amorphous InZnO_x (In/Zn = 1/5), O atom (bonded to 4 Zn; 3.03 Å from the defect) at interstitial H (charge +1; as a hydroxyl; nearest metals Zn at 2.2 Å, Zn at 2.3 Å, Zn at 2.5 Å, Zn at 2.8 Å and Zn at 2.9 Å)
functional: DFT (r2SCAN)
remark: not checked against measurements; a learned potential made the glass; without the cell's charged background, about 0.2 eV higher per unit of positive charge; with the core hole its sign may differ
initial-state O 1s binding-energy shift (relative to its element's mean in the defect-free film): 0.09 eV
initial-state O 1s binding-energy shift (relative to the same atom without the defect): 0.49 eV

amorphous InZnO_x (In/Zn = 5/1), In atom (bonded to 5 O; 2.80 Å from the defect) at interstitial H (charge -1; as a hydroxyl; nearest metals Zn at 2.5 Å, Zn at 2.6 Å, In at 2.7 Å, In at 2.7 Å and In at 2.8 Å)
functional: DFT (r2SCAN)
remark: not checked against measurements; a learned potential made the glass; it may ionize in a larger cell; metals trap two of the electrons, and in HSE06 such forms are almost never as stable as charge +1; without the cell's charged background, about 0.2 eV higher per unit of positive charge; with the core hole its sign may differ
initial-state In 1s binding-energy shift (relative to its element's mean in the defect-free film): 0.05 eV
initial-state In 1s binding-energy shift (relative to the same atom without the defect): 0.21 eV

V_O plus 2 N replacing 2 neighboring O, near the a-HfO2/a-In3GaZn2O8 heterointerface, in the amorphous HfO2, 0.1 Å away from interface 1
functional: hybrid DFT (HSE06)
remark: one site in one model; involves a charge at which two N have bonded as N2 or its anion; the defect moves or rebonds away from this site
net spin moment (charge state +5): 1 μB
largest Hirshfeld spin of one atom, on N (charge state +5): 0.37 μB

non-crystalline In2O3, In atom (bonded to 6 O; 2.37 Å from the defect) at an O vacancy holding one H (charge +1; as H on metal; the missing O was bonded to 4 In; nearest metals In at 2.3 Å, In at 2.4 Å, In at 2.5 Å, In at 2.5 Å and In at 3.0 Å)
functional: LAK on r2SCAN geometries
remark: such values missed their lab check, which had only other elements; a learned potential made the glass; the sign means little, as η is near 1
quadrupole coupling C_Q of ¹¹⁵In: 97 MHz

Si0.5Ge0.5(100)-(2×1), with one H on each dimer atom, then modified (added O: 13.1 per nm²), recoil ejection of SiO2(OH)2 from the surface, kick along the outward normal to the group SiO2(OH)2 as a whole with ligands that it shared with its neighbours, which has 1 O-Ge and 1 O-Si bonds to the surface and whose Si lies 1.80 Å below the highest atom, 1.22 nm² cell at 0 K, one trajectory after a recoil of 12.43 eV, the departing fragment being the kicked atoms with any ligands that hung on them, less any that have broken away
functional: r2SCAN molecular dynamics
remark: may be off, as the trajectory didn't conserve energy well
force pulling the departing fragment back (at 11.8 fs): 7.26 eV/Å
force pulling the departing fragment back (at 23.8 fs): 7.70 eV/Å
force pulling the departing fragment back (at 40.3 fs): 5.20 eV/Å
force pulling the departing fragment back (at 65.54 fs): 5.50 eV/Å
force pulling the departing fragment back (at 112.96 fs): -2.09 eV/Å
force pulling the departing fragment back (at 164.82 fs): 0.19 eV/Å

H interstitial near the Al2SiO5/GaN(0001) interface, 1.8 Å inside GaN from interface 1, where its (0001) Ga face meets Al2SiO5, bonds to 1 N in charge state +1 and to 1 Ga in charge state -1
functional: HISS
remark: one site in one model; a metastable level in HSE06; the H stays a proton, with its electrons on the stack's own atoms; its depth differs with its charge; the same calculation in HSE06 missed its lab check
transition level above valence band of GaN (0/-1): 2.50 eV

bare InP(110), band of the symmetric Si-C stretch of CH3 bonded to Si (one mode per cell) at the reacting site after the step SiMe3(NMe2) → SiMe3* + NMe2*, 1.5 nm² cell
functional: r2SCAN+rVV10
remark: not checked against measurements; the product may have lower forms
infrared intensity (per cell, field normal to the surface): 4.0 km/mol

wurtzite GaN with Ca on 16.7% of the cation sites and Hf on 16.7% of the cation sites, (0001) film at -2% biaxial strain, one quasi-random Ga32Ca8Hf8N48 cell, lowest unconstrained path found for polarization reversal in 48 formula units
functional: DFT (PBEsol)
remark: not checked against measurements
switching barrier: 68.7 meV per formula unit

diffusion of the interstitial F along the coincidence interface of tetragonal MoSi2(110) with Si-terminated 3C-SiC(111), 4:9 coincidence cell, rotation angle 0.1°, SiC strained by -2% and -2.3%
functional: DFT (r2SCAN)
remark: this method missed its lab check; an idealized interface
segregation energy from the same defect in bulk MoSi2 (negative if bound): -4.63 eV

amorphous phase of In-Ga-Zn-O with 1:4:1 cation stoichiometry, O atom (neighbours Ga at 1.91 Å (which has 5 O), Ga at 2.02 Å (4 O), In at 2.32 Å (6 O), In at 2.35 Å (6 O); 1.75 Å from the defect) at an O vacancy (charge +2; the missing O was bonded to 3 Ga; nearest metals Ga at 1.6 Å, Ga at 2.3 Å, Ga at 3.0 Å, Ga at 3.2 Å and Ga at 3.3 Å), 1 eV broadening applied, energy calibrant: measured ZnO peak
functional: r2SCAN with a full core hole
remark: not checked against measurements; a learned potential made the glass; includes a lasting rearrangement of the glass
peak cross-section of the O K-edge absorption (1st of 5 peaks): 1.13 Mb
peak cross-section of the O K-edge absorption (2nd of 5 peaks): 0.89 Mb
peak cross-section of the O K-edge absorption (3rd of 5 peaks): 0.60 Mb
peak cross-section of the O K-edge absorption (4th of 5 peaks): 0.68 Mb
peak cross-section of the O K-edge absorption (5th of 5 peaks): 0.42 Mb

Si(110), with one H on each top Si atom, etch step H2O2(g) → H2O (near the surface, with no covalent bond to it) + O (on the site's own Si and its neighbour Si), with the surface's Si-Si (the named bond) parted (the first reaction of H2O2 near the Si-Si chain bond of (*Si)(*SiH)2SiH), 1.25 nm² cell
functional: r2SCAN+rVV10
remark: its k-points omit Γ, so the gap may be too wide
highest occupied level of the slab (before the step, relative to vacuum): -5.31 eV
lowest unoccupied level of the slab (before the step, relative to vacuum): -3.23 eV

cubic BAs in F-43m, cubic, Be(B)–C(As), most stable geometry for each charge state
functional: DFT (r2SCAN)
remark: the pair may not be bound; not checked against measurements
lowest principal value of the elastic dipole (positive if it expands the crystal) (charge -2, Fermi level at the valence band top): -10.5 eV
middle principal value of the elastic dipole (positive if it expands the crystal) (charge -2, Fermi level at the valence band top): -10.5 eV
highest principal value of the elastic dipole (positive if it expands the crystal) (charge -2, Fermi level at the valence band top): -7.2 eV

first intermediate of Si-Si bond rupture in the silicon model cluster Si(SiH3)(OH)2-SiH3 by HF2⁻ in water, 6 further explicit waters, etchant at 1 mol/L, associative path; at this point: adduct
functional: ωB97M-V/SMD//B3LYP-D4
Si-Si Wiberg bond order (bond to the leaving group): 0.81
intrinsic atomic orbital charge on the central Si: 1.21 e
intrinsic atomic orbital charge on the leaving Si: 0.18 e
Si-F Wiberg bond order (new bond): 0.37

perovskite SrZrO3 supercell of 8 formula units with 2 O replaced by N and another 1 O removed, lowest-energy config. found, stress = 0, SG P1, pseudocubic a ≤ b ≤ c
functional: DFT (LDA)
remark: not checked against measurements; includes local shifts around the defects
mean polar displacement of Zr along a: 0.010 Å
mean polar displacement of Zr along b: 0.006 Å
mean polar displacement of Zr along c: 0.017 Å

clean gold (111) surface, ordered monolayer of the carboxylic acid C12H24O3 (R-COOH → RCOO* + ½ H2, R = 11-hydroxyundecyl), coverage 5.49 molecules nm⁻², 2 per surface cell
functional: optB88-vdW on rev-vdW-DF2 geometries
remark: this kind of calculation missed its lab check; such changes were mostly too negative; noisy by about 0.05 eV; without the herringbone reconstruction
change in work function on coating: -1.05 eV

4H-SiC in P63mc, hexagonal, Ga(Si)–Si(C), 4H polytype, charge 0, spin 1/2, on the hexagonal site of Si and the quasi-cubic site of C, about Cs symmetry, nucleus: C with 4 Si at 1.87 to 1.90 Å, 3.11 Å from the atom with the most spin, mean of 2 alike
functional: r2SCAN on HSE06 geometries
remark: in a test radical the isotropic part was over 25% off the all-electron value
isotropic ¹³C hyperfine coupling a: 14.2 MHz
axial ¹³C hyperfine coupling b (A∥ = a + 2b): 5.55 MHz

α-cristobalite SiO2(101) with single silanols (one OH per surface Si) at 4.9 per nm², reaction O-H* + MnCp2 → O-Mn(C5H5)* + CpH (first ligand exchange), surface supercell of 1.63 nm²
functional: r2SCAN+rVV10
remark: not checked against measurements
adsorption energy before reaction (negative if bound): -1.10 eV
reaction energy (from the separated reactants to the separated products): -0.36 eV
reaction energy (from the separated reactants to the separated products, at the best site found): -0.57 eV
reaction energy (from the separated reactants to the adsorbed products, before desorption): -1.04 eV
desorption energy of the gaseous product: 0.68 eV

TaSi2 in P6222, hexagonal, point defect Cd(Ta)
functional: PBEsol on r2SCAN geometries
remark: not checked against measurements
solution energy (against bulk Cd and bulk Ta): 4.37 eV

amorphous GeSe, one H2 molecule, at one cell's bottleneck, in a ring of 9 Ge and 4 Se atoms, centred 1.89 Å from the nearest atom of the undisturbed glass, closest contact H to Ge 2.56 Å
functional: rev-vdW-DF2 on r2SCAN+rVV10 geometries
remark: not checked against measurements; a learned potential made the glass; a lower path may be missing
barrier to permeation (highest point of the easiest path through the glass, relative to the free gas): 0.87 eV
barrier to diffusion (highest point of the easiest path through the glass, relative to the lowest site): 0.83 eV

(V_O + 2F) defect near the interface of amorphous Al2O3 with a WSe2 monolayer, in the amorphous Al2O3, 1.7 Å away from interface 1
functional: HSE06+D3(BJ)
remark: one site in one model; not checked against measurements
binding energy (positive if bound) relative to 2 separate atoms of interstitial F 4.1 Å into the amorphous Al2O3 (Fermi level at mid-gap of monolayer WSe2): 4.27 eV
binding energy (positive if bound) relative to 2 separate atoms of interstitial F 4.1 Å into the amorphous Al2O3 (Fermi level at the CBM of monolayer WSe2): 2.52 eV

the gas-phase abstraction Ti(CH3)2Cp2 + CH3 → Ti(CH2)(CH3)Cp2 + CH4
functional: transition-state theory with Eckart tunneling on ωB97M-V//ωB97X-D3(BJ)
remark: not checked against measurements
log10 of the rate constant in cm³ molecule⁻¹ s⁻¹ (100 °C, high-pressure limit): -18.5
log10 of the rate constant in cm³ molecule⁻¹ s⁻¹ (200 °C, high-pressure limit): -17.5
log10 of the rate constant in cm³ molecule⁻¹ s⁻¹ (300 °C, high-pressure limit): -16.7
log10 of the rate constant in cm³ molecule⁻¹ s⁻¹ (400 °C, high-pressure limit): -16.2

W in Im-3m, randomly placed Ru atoms on W sites, 6.0 per 100 lattice sites, atoms at rest, averaged over directions
functional: r2SCAN + Kubo-Greenwood on PBEsol geometries
residual resistivity: 22.0 μΩ cm
residual resistivity per defect concentration: 3.7 μΩ cm per % of sites

unsupported (001) nanosheet of 4 cation layers taken from the Pbcn polymorph of SnO2 (isostructural with α-PbO2), indexing cell: 4.7 × 5.7 × 5.2 Å, adsorbates: none
functional: r2SCAN+rVV10
remark: the same calculation in HSE06 missed its lab check; it may have no barrier to the lower form; only metastable; the k-mesh can miss a band edge
ionisation energy (from the bulk band edge, mean of both faces): 8.47 eV

chlorinated α-Al2O3(0001) bearing 5.1 nm⁻² terminal Cl and 5.1 nm⁻² bridging OH, reaction O-H* + Si2Cl6 → O-Si(SiCl3)Cl2* + HCl (first ligand exchange; SiCl3 = trichlorosilyl), simulation cell of area 1.37 nm²
functional: transition-state theory on RPBE//r2SCAN+rVV10
remark: r2SCAN+rVV10 missed its lab check on barriers
log10 of the rate of crossing the barrier in s⁻¹ (from the gas at 1 Torr, per free site, 100 °C): -61.0
log10 of the rate of crossing the barrier in s⁻¹ (from the gas at 1 Torr, per free site, 200 °C): -48.2
log10 of the rate of crossing the barrier in s⁻¹ (from the gas at 1 Torr, per free site, 300 °C): -39.9
log10 of the rate of crossing the barrier in s⁻¹ (from the gas at 1 Torr, per free site, 400 °C): -34.0